formula & symmetry & case & method & remark & result \\
\hline
W3CrCN3 & P3m1 & H_i^×, calculated in a cell of 32 atoms & r2SCAN+rVV10 & - & density of states within about 0.4 eV of the Fermi level 0.515 states/eV per atom \\
Pt4AgZn5 & P4/mmm & - & PBEsol & - & density of states within about 0.4 eV of the Fermi level 0.242 states/eV per atom \\
LaSc5Zn4 & P4/mmm & (1 0 1) surface plane, film 9.8 angstroms in thickness & HSE06 & - & computed band gap 0.00 eV \\
RbCuF3 & P4/mbm & - & r2SCAN+D4+SOC & - & density of states within about 0.4 eV of the Fermi level 0.290 states/eV per atom \\
Ti2GeO6 & C222 & - & PBEsol & doubtful & hole mass (harmonic mean over directions) 2.283 m_e \\
VCr2Mn3 & P4/mmm & Co_Cr, 1 out of 8 & r2SCAN & doubtful: the cells may be in different spin or electronic states, so their differences needn't come from the stated change & density of states within about 0.4 eV of the Fermi level 0.457 states/eV per atom \\
Co3AgCu3 & P63mc & - & TM & - & density of states within about 0.4 eV of the Fermi level 0.605 states/eV per atom; spin polarisation near the Fermi level -47.62 %; largest spin moment on one atom 1.728 μB \\
Y3RhSi3 & P-1 & Bi_Si (next to 1 Rh, 1 Si and 7 Y), 1 out of 12 & r2SCAN+SOC & - & density of states within about 0.4 eV of the Fermi level 0.518 states/eV per atom \\